SiH₂OH(a) → SiH₂(a) + OH(a) at the Si-terminated MoSi₂(112) surface, tetragonal polymorph / optB88-vdW//rev-vdW-DF2 (remark: the same calculation in rev-vdW-DF2 missed its lab check) / activation barrier relative to the adsorbed reactant: 0.10 eV
slab model of the tetragonal HfO₂ (100) surface (P42/nmc, free-standing, 8 cation layers), indexed with a = 3.6 Å, b = 3.6 Å, c = 5.2 Å, coverage of 2 H₂O per 37 Å² on each surface / one-shot HSE06 on r²SCAN+rVV10 orbitals and geometries (remark: not checked against measurements) / energy with respect to the bulk monoclinic (P21/c) phase and isolated H₂O at 0 K: 193.8 meV per cation / energy of the parent bulk crystal relative to the bulk monoclinic (P21/c) phase: 155.5 meV per cation
V_O near the interface of amorphous HfO₂ deposited on monolayer WSe₂, 2.0 Å into the amorphous HfO2 from interface 1, total charge 0, reaction: the O vacancy + H2 → 2 H on its cations / HISS (remark: one path at one site in one model; the start was held apart, and is no minimum; the H2 is bound to the site; a doubtful saddle; no saddle lies above both ends; not checked against measurements) / forward barrier height: 0.00 eV
amorphous indium gallium zinc oxide with an atomic ratio of In:Ga:Zn = 1:1:2, O atom (bonded to 1 In, 1 Ga and 1 Zn at 1.83 to 2.07 Å), non-defective cell, melt-quench realization 3 / HSE06 on r²SCAN geometries (remark: such values missed their lab check; a learned potential made the glass) / oxygen-17 quadrupolar coupling C_Q: 5.40 MHz
Ga-Zn-O in the amorphous phase (Ga:Zn at. ratio 2:1), Zn atom (bonded to 4 O; 3.64 Å from the defect) at an O vacancy (charge +2; the missing O was bonded to 3 Ga; nearest metals Ga at 2.4 Å, Ga at 2.5 Å, Ga at 2.6 Å, Ga at 2.8 Å and Zn at 3.0 Å) / LAK on r²SCAN geometries (remark: such values missed their lab check; a learned potential made the glass; includes a lasting rearrangement of the glass) / nuclear quadrupole coupling constant C_Q of ⁶⁷Zn: 28.2 MHz
clean (100) surface of TiN, reaction [C6H13S]* + Ru(tmm)(CO)3 → [C6H13S]Ru(tmm)(CO)2* + CO (Ru(tmm)(CO)3 = tricarbonyl(trimethylenemethane)ruthenium) at a full inhibitor layer of hexanethiol (bound by HexSH → C6H13S* + ½ H2; 5.6 per nm²), simulation cell cross-section 1.78 nm² / rev-vdW-DF2//r²SCAN+rVV10 (remark: not checked against measurements; from a constrained structure, not a true saddle) / E_TS relative to the separated reactants: 6.70 eV
gaseous Ir(EtCp)(cod), name: (1,5-cyclooctadiene)(ethylcyclopentadienyl)iridium / ωB97X-D3(BJ) / shortest distance from the central iridium atom to a ligand carbon atom: 2.092 Å / maximum Ir–C distance (central atom to ligand): 2.287 Å / EtCp-Ir-cod angle: 179 degrees
rutile (TiO₂), Pd atom occupying a Ti lattice site (PdTi) / HSE (remark: less sure for a partly filled d or f shell; a charge may not be stable; a lower state may be missing; the host's gap is unsure) / trap level E_t − E_v (2-/4-): 3.17 eV / trap depth E_c − E_t (2-/4-): 0.23 eV